Computed values

With GGA-PBEsol, we obtain for orthorhombic Si2CN4 [Aea2] (applied [001]–[100] shear of +0.75%) a lowest q = 0 optical phonon frequency ν_opt (minus sign if imaginary) of 94.63 cm⁻¹, a mean high-frequency relative permittivity of 3.568 and a directionally averaged long-wavelength refractive index of 1.889. Calculations on orthorhombic ordered In0.25Ga0.75P0.25Sb0.75 [Amm2] (cell parameters taken from InGa3PAs3) with DFT-LDA yield a calculated bandgap of 0.0 eV. With OFR2, we obtain for cubic perovskite BaMoO3 (+0.5% [001] uniaxial strain) a volume of 13 Å^3/atom. Calculations on Sc2Pd4ZnGa [P4/mmm] with r²SCAN+rVV10 (remark: doubtful: it includes the strain energy of another functional's geometry) yield an enthalpy of formation of -0.9 eV/atom. Calculations on Mg2CdZn3O6 [P3m1] with r2SCAN meta-GGA yield a lowest q = 0 optical phonon frequency ν_opt (minus sign if imaginary) of 64.54 cm⁻¹, a mean high-frequency relative permittivity of 4.259 and a directionally averaged long-wavelength refractive index of 2.064. With HSE06 hybrid DFT, we obtain for orthorhombic intermetallic Mg2CuAl [Amm2] a volume of 18 Å^3/atom. Calculations on tetragonal intermetallic YZrZnCd [I4/mmm] with PET-MAD-S 1.6 (machine-learned potential) yield a lowest q = 0 optical phonon frequency ν_opt (minus sign if imaginary) of 57.38 cm⁻¹. With vdW-DF, we obtain for tetragonal intermetallic HfRuIr6 [P4/mmm] a calculated bandgap of 0.0 eV. Calculations on rhombohedral lanthanum telluride La2Te3 [R-3c] with GGA-PBEsol yield a hole eff. mass (directional harmonic avg.) of 0.537 m₀, a G_H of 7.25 GPa, a Hill-averaged Young's modulus of 20.54 GPa, an elastic modulus C11 of 55.34 GPa and an elastic modulus C12 of 44.30 GPa. Calculations on cubic calcium thorium fluoride CaThF6 [Fm-3m] with GGA-PBEsol yield an average electron effective mass of 0.66 m₀. With PET-OMat-S (machine-learned potential), we obtain for monoclinic ordered In0.5Ga0.5As0.25Sb0.5P0.25 [Pm] an enthalpy of formation of -0.2 eV/atom. Calculations on cubic intermetallic RhTi3 [Pm-3m] with GGA-PBEsol yield a lowest q = 0 optical phonon frequency ν_opt (minus sign if imaginary) of 59.62 cm⁻¹.